Simulation summary

Compound & Space group & System & Method & Remark & Result \\
\hline
ZnHgSe2 & Cm, monoclinic & - & r²SCAN+SOC & - & mh* (harmonic average over directions) 0.105 m₀; ΔE_mix vs. P63mc ZnSe and P63mc HgSe 20.07 meV atom⁻¹ \\
Heusler MnCo2Si & - & gold on the silicon site (AuSi), 1 in 8 & r²SCAN & - & ΔE_sub 3.4 eV \\
Ta5W4Al & P4/mmm, tetragonal & (110)-oriented surface, 9.2 Å film & HSE12s & - & vacuum work function 5.0 eV \\
L12 Fe3Ga & - & (311)-oriented surface, 6.5 Å film & HSE & - & calculated bandgap 0.0 eV \\
MgRh3B & Pm-3m, cubic & neutral boron self-interstitial (B_i), 35-atom cell & GGA-PBEsol & - & N(E) within ~0.4 eV of EF 0.685 states/eV per atom \\
SrZnO2 & Pnma, orthorhombic & (010)-oriented surface, 8.3 Å film & HSE12 & - & E_vac − E_VBM 5.3 eV \\
TiAl5 & C2/m, monoclinic & indium on the aluminum site (InAl) (site 1 of 3), 1 in 30 & BEEF-vdW & - & N(E) within ~0.4 eV of EF 0.644 states/eV per atom \\
PdPt2Ge4 & P2/m, monoclinic & - & GGA-PBEsol & - & formation energy per atom -0.4 eV per atom \\
W2TiMoS8 & P3m1, trigonal & - & r²SCAN+D3(BJ)+SOC & - & N(E) within ~0.4 eV of EF 0.137 states/eV per atom \\
Y3Pd & Pnma, orthorhombic & (100)-oriented surface, 3.5 Å film & r²SCAN & - & vacuum work function 2.6 eV \\
LaH2Cl & - & neutral lanthanum vacancy (VLa) in a sheet, 72-atom cell & HSE12s & doubtful: the cell's symmetry or starting geometry may have kept it from a lower structure & electron affinity χ 4.7 eV \\
Rh5Pt2 & I4/mmm, tetragonal & (100)-oriented surface, 6.7 Å film & BEEF-vdW & doubtful: it includes the strain energy of another functional's geometry & E_surf 2.2 J m⁻² \\
full-Heusler Ba2AuSb & - & (110)-oriented surface, 14.3 Å film & PBEsol+D3 & - & calculated lowest direct bandgap 0.622 eV \\
InAl3N2As2 & P3m1, trigonal & (11-20)-oriented surface, 5.5 Å film & HSE & - & E_vac − E_VBM 5.5 eV \\
Fe4Si5Ge3 & C2, monoclinic & - & GGA-PBEsol & - & bulk modulus B0 143 GPa \\
BaZnP & C2/m, monoclinic & (110)-oriented surface, 11.7 Å film & r²SCAN+SOC & - & E_vac − E_VBM 2.7 eV \\
Ba6PdN & C2/m, monoclinic & - & WC & - & N(E) within ~0.4 eV of EF 0.826 states/eV per atom \\
Hf4VN4 & I4/m & (100) surface, 13.8 Å film & BEEF-vdW & doubtful: it includes the strain energy of another functional's geometry & E_surf 2.0 J m⁻² \\
RbUCuS3 & Cmcm & Cl substituting for S (5-fold site), 1 in 18 & SevenNet-l3i5 (machine-learned potential) & - & ΔE_sub -0.2 eV \\
GaAlN2 & Pca21, orthorhombic & (100)-oriented surface, 13.6 Å film & DFT-LDA & - & E_vac − E_VBM 5.9 eV \\
LaYAgAl & F-43m, cubic & - & r²SCAN & - & unit-cell parameter a 7.490 Å; theoretical density 5.732 g/cc; nearest-neighbor distance averaged over all atoms 3.243 Å; min. internuclear distance 3.243 Å \\
Rb5H3Cl2 & C2/m, monoclinic & (100)-oriented surface, 12.5 Å film & HSE03 & - & calculated lowest direct bandgap 3.052 eV \\
Co3Pd5Ni2 & P3m1, trigonal & rhodium on the cobalt site (RhCo) (site 2 of 3), 16.7% Rh & HSE & - & maximum local spin moment 2.316 Bohr magnetons \\
CdZn3Te4 & R3m, rhombohedral & (11-20)-oriented surface, 10.9 Å film & r²SCAN & - & electron affinity χ 3.4 eV \\